orthorhombic Bi<sub>2</sub>SiO<sub>5</sub> [No. 36]; optB88-vdW; hole effective mass (harmonic mean over directions) 1.332 m_e
NaAgGaBO<sub>4</sub> [No. 82]; r2SCAN meta-GGA (remark: doubtful); hole effective mass (harmonic mean over directions) 1.720 m_e
GaB<sub>4</sub>As<sub>5</sub> [No. 44]; GGA-PBEsol (remark: doubtful: the gap is so narrow that the bands may be inverted); hole effective mass (harmonic mean over directions) 0.268 m_e
Hf<sub>3</sub>Ti<sub>2</sub>S<sub>10</sub> [No. 12]; r2SCAN meta-GGA; hole effective mass (harmonic mean over directions) 0.695 m_e